Computed values

crystal & symmetry & functional & result \\
\hline
trigonal La$_{2}$GeBr$_{2}$ & P$\bar{3}$m1, trigonal & r²SCAN+rVV10 & layer thickness between outermost nuclei 6.96 Å; layer strain when freed -0.3 %; layer spacing in the crystal 9.85 Å; shortest contact between layers 3.89 Å \\
triclinic CaMo$_{2}$O$_{11}$Se$_{2}$ & P$\bar{1}$, triclinic & r²SCAN+rVV10 & layer thickness between outermost nuclei 5.94 Å; layer spacing in the crystal 6.57 Å; shortest contact between layers 2.77 Å \\
C22H24O16Sm2 & P-1 & r²SCAN+rVV10 & layer thickness between outermost nuclei 12.65 Å; layer spacing in the crystal 9.27 Å; shortest contact between layers 1.65 Å \\
GdHIBr & P63mc & r²SCAN+rVV10 & layer thickness between outermost nuclei 4.04 Å; layer strain when freed 0.0 %; layer spacing in the crystal 7.35 Å; shortest contact between layers 4.02 Å \\